compound, case, functional, remark, result
(10-14) facet of CoCl2, "reaction Co(C2H5)* + Cl* → Co vacancy + CoCl(C2H5)(g) at a top Co atom (originally bonded to 5 Cl), in-plane supercell area: 1.49 nm2", RPBE//r2SCAN+rVV10, not checked against measurements; another spin state is close in energy; its electronic state is in doubt, etch product desorption energy 0.99 eV
uncovered (111) face of iridium, "surface Ir atom (bonded to 9 Ir, and to Cl of the adsorbate; level with the adsorbate-free surface's top heavy atom; one of 3 alike) beside the adsorbed product of the step HfCl4 → HfCl3* + Cl*, θ = 0.98 nm⁻²", r2SCAN+rVV10, the product may have lower forms, d_min(Ir–Ir) 2.64 Å; Ir-Ir bond length (max) 2.81 Å; r(Ir_surf–Cl_ads) 2.50 Å